Calculated properties

According to r2SCAN+rVV10, the band of the umbrella of CH3 bonded to N (4 modes per cell) at the reacting site after the step O-SiMe3* + SiH(NMe2)3 → O-SiH(NMe2)2* + SiMe3(NMe2) (earlier: SiMe3(NMe2) binds at O-H and loses NMe2 as HNMe2) on SiO$_2$(101) (α-cristobalite, 4.9 single silanols/nm²) (1.6 nm² per periodic cell) (remark: such values missed their lab check in r2SCAN+rVV10; the product may have lower forms) has an ω$_{harm}$ (intensity-weighted mean) of 1448 cm⁻¹ and a harmonic wavenumber after deuteration (H → D) of 1098 cm⁻¹.